DFT results

compound	symmetry	functional	formation energy [eV per atom]
rhombohedral K3Ag3As2	R-3m	r2SCAN meta-GGA	-0.45
tetragonal Na2SrSnS4	I-42m	r2SCAN meta-GGA	-1.34
trigonal GaAlSe2	P-3m1	r2SCAN+D4	-0.74
trigonal Ca3Zr2TiO9	P3c1	r2SCAN meta-GGA	-3.52
rhombohedral SeS2 (selenium disulphide)	R-3m	rev-vdW-DF2	0.21
triclinic Lu2TiO5	P-1	r2SCAN meta-GGA	-3.67
rhombohedral BaH2S2	R-3m	r2SCAN+rVV10	-1.05
monoclinic Cs2CaHfO4	P21/m	r2SCAN meta-GGA	-2.77
orthorhombic RbKLa2Ti4O12	Amm2	r2SCAN meta-GGA	-3.33
cubic BaRhSi	P213	r2SCAN meta-GGA	-0.74
KNaAu2H6	I-4m2	r2SCAN meta-GGA	-0.18
rhombohedral BaTi4S8	R-3m	r2SCAN meta-GGA	-1.74